Computed values

[DFT-PBEsol] SnPb2SeTe2 (10-10) surface (P-3m1), film 3.8 angstroms in thickness: surface energy = 0.55 J/m²
[DFT (r2SCAN)] AgCu intermetallic (C2/m), (001) facet, film 8.6 angstroms in thickness: surface energy = 1.18 J/m²
[r2SCAN+rVV10] ordered MgSe0.25Te0.75 (11-20) surface (P3m1), film 9.0 angstroms in thickness (remark: doubtful: it includes the strain energy of another functional's geometry): surface energy = 0.43 J/m²
[DFT-PBEsol] tantalum niobium phosphide Ta2NbP3 (Amm2), (010) facet, film 6.6 angstroms in thickness (remark: doubtful: the cells may differ in a second way, such as a distortion that only some of them made, so their differences needn't come from the stated change): surface energy = 2.67 J/m²
[DFT-PBEsol] face-centered cubic Rh (111) surface, film 8.9 angstroms in thickness (remark: doubtful: it includes the strain energy of another functional's geometry): surface energy = 2.44 J/m²
[DFT-PBE] chalcopyrite CuInS2 (110) surface, film 7.9 angstroms in thickness: surface energy = 0.40 J/m²
[DFT (r2SCAN)] MoGeSi (110) surface (I4mm), film 11.6 angstroms in thickness (remark: doubtful: it includes the strain energy of another functional's geometry): surface energy = 2.05 J/m²
[SevenNet-0 (machine-learned potential)] zircon-type LuVO4 (I41/amd), (110) surface, 5.0 Å film: surface energy = 0.75 J/m²
[DFT-PBE] lithium silver copper antimonide Li4AgCuSb2 (R3m), (11-20) facet, film 11.5 angstroms in thickness: surface energy = 0.47 J/m²
[PET-OMat-S (machine-learned potential)] strontium palladium zinc silicide SrPdZnSi2 (I-4m2), (100) facet, film 6.4 angstroms in thickness: surface energy = 0.92 J/m²
[PBEsol+D3(BJ)] fluorite-type Al2Cu (110) surface, film 10.1 angstroms in thickness (remark: doubtful: it includes the strain energy of another functional's geometry): surface energy = 1.90 J/m²
[DFT-PBEsol] Ga2PSb (P3m1), (11-20) surface, 8.1 Å film: surface energy = 0.45 J/m²
[WC] zinc telluride ZnTe (F-43m), (110) facet, film 8.7 angstroms in thickness (remark: doubtful: it includes the strain energy of another functional's geometry): surface energy = 0.40 J/m² [experimental value: surface energy 0.56 J/m² ((110) face, fracture energy, fracture experiments)]
[PET-OMat-S (machine-learned potential)] hafnium tantalum niobium carbide Hf2TaNbC4 (C2/m), (010) facet, film 4.8 angstroms in thickness: surface energy = 3.33 J/m²
[PW91] potassium aluminum fluoride KAlF4 (I-4m2), (100) facet, film 7.3 angstroms in thickness (remark: doubtful: it includes the strain energy of another functional's geometry): surface energy = 0.23 J/m²
[revPBE] CoNi2Si6 (P-3m1), (10-10) surface, 6.6 Å film (remark: doubtful: it includes the strain energy of another functional's geometry): surface energy = 1.50 J/m²
[r2SCAN+rVV10] Hf2ZrCN2 (10-10) surface (P-3m1), film 11.3 angstroms in thickness (remark: doubtful: it includes the strain energy of another functional's geometry): surface energy = 3.14 J/m²
[SevenNet-0+D3(BJ) (machine-learned potential)] orthorhombic CsPbBr3 (010) surface (Pnma), film 6.8 angstroms in thickness: surface energy = 0.26 J/m²
[DFT-PBE] TaNbP2 (Imm2), (100) surface, 8.3 Å film (remark: doubtful: it includes the strain energy of another functional's geometry): surface energy = 2.78 J/m²
[DFT-PBE] Nb (Im-3m), (110) surface, 7.0 Å film: surface energy = 2.11 J/m² [experimental value: Nb (Im-3m): mean surface energy 2.1 J/m² (high temperature, near melting point)]
[DFT-PBEsol] greenockite (CdS), (11-20) facet, film 12.6 angstroms in thickness (remark: doubtful: it includes the strain energy of another functional's geometry): surface energy = 0.38 J/m²
[WC] potassium palladium carbide K2PdC2 (P-3m1), (11-20) facet, film 10.4 angstroms in thickness (remark: doubtful: it includes the strain energy of another functional's geometry): surface energy = 0.33 J/m²
[DFT-PBEsol] IrCoGeSi (100) surface (P2_1), film 13.8 angstroms in thickness: surface energy = 1.89 J/m²
[PET-OMat-S (machine-learned potential)] bcc K (001) surface, film 13.0 angstroms in thickness: surface energy = 0.08 J/m² [experimental value: K (bcc, Im-3m): mean surface energy 0.149 J/m²]
[PET-MAD-S 1.6 (machine-learned potential)] Zn4SSe2Te (P3m1), (11-20) surface, 8.2 Å film: surface energy = 0.31 J/m²
[MACE-MPA-0 (machine-learned potential)] palladium nickel silicide PdNiSi2 (P2_1), (100) facet, film 4.5 angstroms in thickness: surface energy = 0.88 J/m²
[DFT-PBE] silver thallium telluride AgTlTe (Pnma), (010) facet, film 4.9 angstroms in thickness: surface energy = 0.17 J/m²
[DFT-PBEsol] indium aluminum phosphide In2AlP3 (P3m1), (11-20) facet, film 6.1 angstroms in thickness: surface energy = 0.80 J/m²
[DFT-PBE] ordered Zr0.5Ti0.5S2 (010) surface (P2_1/m), film 7.3 angstroms in thickness (remark: doubtful: it includes the strain energy of another functional's geometry): surface energy = 0.52 J/m²
[DFT-PBE] Co2PBr (11-20) surface (P-6m2), film 9.8 angstroms in thickness: surface energy = 0.50 J/m²
[DFT (r2SCAN)] Co2Pd intermetallic (P-3m1), (11-20) facet, film 6.6 angstroms in thickness (remark: doubtful: it includes the strain energy of another functional's geometry): surface energy = 1.86 J/m²
[DFT-PBEsol] rock-salt SnSe (001) surface, film 9.0 angstroms in thickness (remark: doubtful: it includes the strain energy of another functional's geometry): surface energy = 0.30 J/m²